{"compound": "clean Ru(0001)", "system": "band of the antisymmetric Ru-N stretch of NH bonded to three Ru (2 modes per cell) at the reacting site after the step NH2* → NH* + H* (earlier: NH2 is adsorbed alone), lateral cell size 1.0 nm²", "method": "r2SCAN+rVV10", "remark": "such values missed their lab check in r2SCAN+rVV10; the product may have lower forms", "harmonic wavenumber (intensity-weighted mean) [cm-1]": 466, "harmonic wavenumber with D in place of H [cm-1]": 424}
{"compound": "SiH3SiH2 adsorbed on Ru/Si-terminated CsCl-type RuSi(110) precovered with 16.5 Ru per nm²", "system": "simulation cell of 0.97 nm² in the surface plane", "method": "RPBE//rev-vdW-DF2", "remark": "the same calculation in rev-vdW-DF2 missed its lab check on clean surfaces; the program warned about an electronic state; an adsorbed state may be short-lived; a bond is so stretched that an adsorbate may be little more than its pieces", "change in adsorption energy from the clean surface (positive if weaker) [eV]": -0.13}
{"compound": "a-InGaZnO (In:Ga:Zn = 2:1:2)", "system": "O atom (bonded to 2 In and 1 Zn; to 3 In and 1 Zn without the defect; 3.02 Å from the defect) at interstitial H (charge +1; as a hydroxyl; nearest metals Zn at 2.5 Å, Zn at 2.5 Å, Ga at 2.5 Å, In at 2.7 Å and In at 3.2 Å)", "method": "HSE06 on r2SCAN geometries", "remark": "such values missed their lab check; a learned potential made the glass", "quadrupole coupling C_Q of ¹⁷O [MHz]": 5.49}
{"compound": "aqueous cleavage of the Si-N bond of Si(OSi(OH)3)(OH)2-NHSiH3 (a cluster model of nitride with silica on it) by water (helped by NH3)", "system": "3 additional explicit water molecules, 1 M etchant, associative mechanism", "method": "LC-ωPBE-D3(BJ)/SMD//B3LYP-D4", "remark": "this method missed its lab check", "Gibbs energy of the reactant complex relative to the separated reactants (25 °C) [kJ/mol]": 12.2, "Gibbs energy of the first transition state relative to the separated reactants (Si-O forms and H transfer, 25 °C) [kJ/mol]": 52.4, "Gibbs energy of the first intermediate relative to the separated reactants (adduct, 25 °C) [kJ/mol]": 34.8, "Gibbs energy of the second transition state relative to the separated reactants (H transfer, 25 °C) [kJ/mol]": 55.6, "Gibbs energy of the second intermediate relative to the separated reactants (adduct, 25 °C) [kJ/mol]": 20.7, "Gibbs energy of the product complex relative to the separated reactants (25 °C) [kJ/mol]": -14.3}
{"compound": "subsurface interstitial S under the Si/Ti-terminated TiSi(210) surface", "system": "axes b < c < a, 1.0 S atoms/nm², most stable site 2.15 to 4.3 Å deep", "method": "rev-vdW-DF2", "remark": "metastable, as a structure with a displaced host atom lies over 1 eV lower", "height of S above the clean surface's top atoms [Å]": -4.00, "distance from S to the nearest Ti [Å]": 2.24, "distance from S to the nearest Si [Å]": 2.43, "Bader charge of S [e]": -1.41}
{"compound": "Au at the Σ13 (431)[-111] symmetric tilt grain boundary in bcc Mo", "system": "one solute atom per 1.01 nm²", "method": "r2SCAN", "remark": "not checked against measurements", "free-surface segregation energy from a substitutional site in bulk Mo (negative if bound) (solute at its most stable site on either fracture surface) [eV]": -2.17}
{"compound": "added Ru atom in a-Y2O3", "system": "charge state -1, EF at midgap, averaged over the lowest-energy site of each cell", "method": "DD-PBE0 on r2SCAN geometries", "remark": "not checked against measurements; a learned potential made the glass; charge or spin leaves the guest in some cells; an electronic state is unsure; the glass settled further in some cells", "solution energy (against a free Ru atom) [eV]": -0.42}
{"compound": "GaN(10-10) from a bare start, with 2.0 N per nm² substituted, each by 3 F", "system": "lateral cell area of 0.99 nm²", "method": "HSE06//r2SCAN+rVV10", "highest occupied level of the slab's upper half (relative to vacuum) [eV]": -8.90, "lowest unoccupied level of the slab's upper half (relative to vacuum) [eV]": -5.02}
{"compound": "NiSi2", "space_group": "Fm-3m", "system": "O trapped at a vacancy of Si", "method": "PBEsol on rescaled r2SCAN geometries", "remark": "not checked against measurements", "log10 of the vacancies per host atom needed to trap half of the O (100 °C)": -6.0, "log10 of the vacancies per host atom needed to trap half of the O (400 °C)": -3.6, "log10 of the vacancies per host atom needed to trap half of the O (800 °C)": -2.4}
{"compound": "InGaZnO4 (amorphous)", "system": "reaction Zn-O + H2S → Zn-SH + H-O of one molecule with one Zn-O bond, at one 2 Å bond picked for a low transition state, with the attacked Zn bonded to 4 O, and the leaving O to 1 Ga, 2 Zn and 1 In at angles of 111°, 120° and 122° to the bond, in the product", "method": "r2SCAN+rVV10", "remark": "a learned potential made the glass; other bonds change too; the molecule falls apart with next to no barrier", "distance from the attacked Zn to the leaving O [Å]": 3.26, "distance from the attacked Zn to the molecule's S [Å]": 2.50, "distance from the molecule's S to the transferred H [Å]": 2.72, "distance from the leaving O to the transferred H [Å]": 1.01}
{"compound": "clean rutile TiO2(110)", "system": "ordered monolayer of the carboxylic acid C12H25NO2 (R-COOH → RCOO* + H*, R = 11-aminoundecyl, H* on a surface anion), molecular coverage 3.49 nm⁻², 2 per periodic cell", "method": "r2SCAN+rVV10 on rev-vdW-DF2 geometries", "remark": "not checked against measurements; sensitive to the slab's thickness; protons moved, so the layer isn't quite the equation's product", "reaction energy per molecule (from the uncoated surface and the gas, negative if favourable) [eV]": -2.79}
{"compound": "cluster of 3 Nb atoms on Rh(111)", "system": "most favorable adsorption geometry found, cluster unreacted with the surface", "method": "PBEsol", "remark": "the same calculation in r2SCAN+rVV10 missed its lab check", "binding energy per atom against isolated adatoms (positive if bound) [eV]": -0.23, "energy to detach one atom as an isolated adatom [eV]": -0.31, "energy per atom relative to the bulk metal [eV]": 0.27}
{"compound": "reactant-side complex (gas-phase ligand exchange, InF3 + SiH2Cl2 → InHF2 + SiHCl2F)", "system": "singlet state", "method": "r2SCAN-D4//ωB97X-D3(BJ)", "remark": "not checked against measurements", "enthalpy at 298 K relative to the separated reactants [kJ/mol]": -60.6}
{"compound": "a-InGaZnO (In:Ga:Zn = 2:1:3)", "system": "O atom (bonded to 1 In, 1 Ga and 2 Zn at 1.84 to 2.15 Å), defect-free, melt-quenched sample 7", "method": "r2SCAN with semicore states", "remark": "such values missed their lab check; a learned potential made the glass", "quadrupole coupling C_Q of ¹⁷O [MHz]": -2.36}
{"compound": "diamond (C)", "system": "substitutional zinc atom, defect conc. 1E20/cm³, zero charge, 2 unpaired e⁻", "method": "r2SCAN + T-matrix and Boltzmann transport", "remark": "this method missed its lab check; leaves out scattering by the defect's spin or reorientation; rough, as its spin state depends on the k-points", "reduction of the lattice thermal conductivity at 300 K [%]": 87, "added thermal resistivity at 300 K [m K/kW]": 2.8}
{"compound": "monoclinic HfO2", "space_group": "P21/c", "system": "vacancy-calcium pair (V_O–Ca_Hf), charge -1, spin 1/2, on the O site with 3 Hf at a mean 2.08 Å, about C1 symmetry, nucleus: Hf with 7 O at 2.04 to 2.25 Å, 3.38 Å from the atom with the most spin", "method": "r2SCAN on HSE06 geometries", "remark": "hardly checked against measurements for such a metal; the orbital term is left out, and may be large; the isotropic part lacks core polarization", "isotropic ¹⁷⁷Hf hyperfine coupling a [MHz]": 17.7, "axial ¹⁷⁷Hf hyperfine coupling b (A∥ = a + 2b) [MHz]": 0.46}